crystal	case	theory	bond length r(H–Se) at the defect centre (64-site cell, one-point Brillouin-zone sampling) [Å]
zinc selenide (ZnSe)	zinc monovacancy next to a hydrogen interstitial, charge -1, C3v symmetry	HSE06 at r²SCAN's lattice	1.478